{"compound": "Al6NAsSb4", "space_group": "C2, #5", "system": "neutral N self-interstitial (N_i), supercell of 36 atoms", "method": "PBEsol", "DOS near E_F (about ±0.4 eV) [states/eV per atom]": 0.203}